Simulation summary

Crystal & Functional & Remark & Result \\
\hline
crystalline Rh3Ti on amorphous Al2O3 with 4.5 O/nm² between them & r2SCAN with HSE06 band edges & a learned potential made the glass; doubtful & hole barrier 3.308 eV \\
Nb3B4(011) on magnesium selenide (100) & r2SCAN+rVV10 & - & shortest distance across 2.63 Å; interface dipole 1.35 eV \\
amorphous SiO2/largely crystalline HfO2 with an oxide layer of 75% Ca and 25% Sr & DFT (r2SCAN) & a learned potential made the glass & threshold shift -0.994 V; added thickness 2.141 Å; energy per cation from its crystalline oxide -0.762 eV \\
crystalline W3Tc on amorphous Al2O3 with 4.5 O/nm² between them & r2SCAN with HSE06 band edges & a learned potential made the glass; doubtful & hole barrier 3.888 eV \\